Simulation summary

## Ba3MgO (Pm-3m)
SevenNet-0 (machine-learned potential) results
remark: without LO-TO splitting
top zone-centre optical mode: 143 1/cm